compound & symmetry & method & remark & enthalpy of formation [eV/atom] \\
\hline
cesium potassium silver antimonide (Cs$_{3}$K$_{2}$AgSb$_{2}$) & R-3m, No. 166 & PET-MAD-S 1.6+D3(BJ) (machine-learned potential) & - & -0.56 \\
As1 Ga1 In1 S3 Sc1 & Cm, No. 8 & r²SCAN+D3(BJ)-ATM & - & -0.99 \\
Mg4 S4 Te1 Zn1 & Imm2, No. 44 & HSE06 & - & -1.30 \\
Rh-Ir-Mg compound RhIr$_{2}$Mg$_{3}$ & P4/mmm, No. 123 & HSE06 & - & -0.43 \\
C1 Nb1 Sn1 W1 & P-6m2, No. 187 & rev-vdW-DF2 & - & -0.15 \\
Sr2ZrMnO6 & Fm-3m & MS-B86bl & not the ground state & -2.76 \\
molybdenum niobium nitride (MoNb$_{5}$N$_{6}$) & P-62m, No. 189 & PET-OMat-S (machine-learned potential) & - & -0.93 \\
Cs1 K1 O4 Sb2 & C2, No. 5 & OFR2 & doubtful: it relaxed to a cell whose proportions differ from the given one's by over 8% & -1.54 \\
Hf-Mo-In compound Hf$_{2}$MoIn & P4/mmm, No. 123 & WC & - & -0.24 \\
Fe-Au compound FeAu$_{3}$ & Pmmn, No. 59 & r²SCAN-L & doubtful: it includes the strain energy of another functional's geometry & 0.17 \\
strontium lanthanum ruthenium germanide (SrLaRu$_{2}$Ge$_{2}$) & P4mm, No. 99 & PBEsol & - & -0.58 \\
Sr-Pt-Al compound SrPt$_{3}$Al$_{2}$ & P6/mmm, No. 191 & PET-OMat-S (machine-learned potential) & - & -1.02 \\
titanium tungsten molybdenum carbide (TiW$_{2}$Mo$_{2}$C$_{5}$) & P3m1, No. 156 & WC & doubtful: it includes the strain energy of another functional's geometry & -0.26 \\
Ti-Nb-Al compound Ti$_{3}$NbAl$_{4}$ & C2, No. 5 & r²SCAN+SOC & doubtful: it includes the strain energy of another functional's geometry & -0.36 \\
Zn7SeS5Te & Cm & HSE06 & - & -0.88 \\
copper titanium sulfide (Cu$_{2}$TiS$_{3}$) & C2/m, No. 12 & PBEsol & - & -0.83 \\
La2HfZrGe2 & Immm & optB88-vdW & - & -0.62 \\
Ca-Al compound Ca$_{3}$Al & Pm-3m, No. 221 & PET-OMat-S (machine-learned potential) & - & -0.04 \\
strontium molybdenum fluoride (SrMoF$_{6}$) & C2/m, No. 12 & PBEsol & - & -2.96 \\
C2 Hf1 Si1 & Pmn2$_{1}$, No. 31 & BEEF-vdW & - & -0.24 \\
Al1 As1 Ga1 Sb1 & Pmm2, No. 25 & HSE06 & doubtful: it includes the strain energy of another functional's geometry & -0.37 \\
O1 Sc2 Si2 Sr2 & I4/mmm, No. 139 & PBEsol & - & -1.39 \\
Li2La4Pd3Pt3 & I4/mmm & PBEsol & - & -0.72 \\
Pt-Pd compound Pt$_{3}$Pd$_{5}$ & R-3m, No. 166 & HSE06 & - & -0.03 \\